| formula | symmetry | case | theory | remark | result |
|---|---|---|---|---|---|
| InGaZnO4 | P2/m | O_i-Al_Zn associate, ordered cation sublattice, most stable configuration taken separately for each charge state | HSE06 hybrid DFT | it may have changed its form; not checked against measurements | ε(+1/-1) − E_VBM under [100] uniaxial stress at +1% strain 1.954 eV |
| monoclinic ZrO2 | - | F_i-Ge_Zr associate, lowest-energy structure taken separately for each charge | HSE06 hybrid DFT | it may have changed its form; not checked against measurements | ε(-1/-3) − E_VBM under [100] uniaxial stress at +1% strain 3.802 eV |